We ran r²SCAN+rVV10 on a hexagonal NbN(10-11)/Sb2S3(100) stack (remark: this method failed a lab check: work of separation) and found that its work of separation is 2.53 J/m².
We ran r²SCAN+rVV10 on a TaS2(0001)/GeSe(100) stack and found that its shortest distance across is 3.20 Å and its interface dipole is 1.21 eV.
We ran r²SCAN+rVV10 on an orthorhombic perovskite BaTiO3(100)/Cs2O(10-14) stack and found that its work of separation is 2.12 J/m², its shortest distance across is 1.79 Å and its interface dipole is 3.76 eV.
We ran r²SCAN+rVV10 on a Cr3Si(100)/Au(100) stack, coincidence cell 4 and found that its work of separation is 3.18 J/m², its shortest distance across is 2.55 Å and its contact potential is -1.10 eV.
When Pd(111) deposited on zabuyelite-type Li2CO3(001) is calculated with r²SCAN+rVV10 (remark: this method failed a lab check: a work of adhesion's change between two substrates), the work of separation is 0.520 J/m², the work of adhesion (at most twice the metal's surface energy) is 0.518 J/m² and the contact angle is 137 degrees.
When Fe2RbTe3 (Cmcm, No. 63) is calculated with r2SCAN, the formation energy is -0.50 eV per atom.
We ran r²SCAN+rVV10 on a Rb3AuO(110)/Rb2O(110) stack and found that its work of separation is 0.452 J/m², its shortest distance across is 2.54 Å and its interface dipole is -1.15 eV.
When a PtSe2(0001)/Nb21S8(110) stack is calculated with r²SCAN+rVV10, the work of separation is 2.92 J/m², the shortest distance across is 2.45 Å and the contact potential is 1.30 eV.
When the 1L-PdS2/1T-TaSe2 interface is calculated with r²SCAN+rVV10, the unrelaxed work of separation is 0.281 J/m², the spacing is 3.17 Å and the work function of the contact is 4.83 eV.
When Ir5Mg2GeB2 (P4/mbm, No. 127) is calculated with r2SCAN, the density is 14.19 g/cm³, the energy above competing phases is -77 meV/atom, the cohesive energy is 6.08 eV/atom and the states at Fermi level is 0.12 per eV per atom.
When NiSb2(101) on top of RuGa2(010) is calculated with r²SCAN+rVV10 with HSE06 band edges (remark: this method failed a lab check: a barrier's change between two metals on one substrate), the electron barrier is 0.907 eV and the hole barrier is -0.318 eV.
When a SrMg2Sb2(0001)/WSe2(0001) stack is calculated with r²SCAN+rVV10, the work of separation is 0.342 J/m², the shortest distance across is 3.02 Å and the interface dipole is 0.214 eV.